Ru2Si in Pnma (0.2 at.% excess Ru) was studied in PBEsol + dilute-defect thermodynamics (remark: the same calculation in r2SCAN missed its lab check on diffusion in compounds; a lower path may exist), where its effective activation energy at 300 °C of diffusion by the Ru antisite-vacancy pair, formation plus migration (along b) equals 5.30 eV, its effective activation energy at 300 °C of diffusion by the Si antisite-vacancy pair, formation plus migration (along b) equals 5.27 eV, its effective activation energy at 300 °C of diffusion by the divacancy, formation plus migration (along b) equals 5.39 eV and its effective activation energy at 300 °C of diffusion by the Si interstitial, formation plus migration (along b) equals 4.67 eV.